The neutral V_{Te} defect in Chevrel-phase Mo3Te4 (Te-rich) was studied in r2SCAN meta-GGA, where its formation energy equals 2.26 eV.
A neutral O vacancy in TiGe3O8 (space group P3121) (O-rich) was studied in HSE06 hybrid DFT, where its formation energy equals 3.17 eV.
A neutral Hg vacancy in Th4AgHg (space group I422) (Hg-rich) was studied in r2SCAN+rVV10, where its formation energy equals 1.57 eV.
The neutral V_{O} defect in pyrochlore Pb4Ru4O13 (O-rich) was studied in r2SCAN meta-GGA, where its formation energy equals 3.25 eV.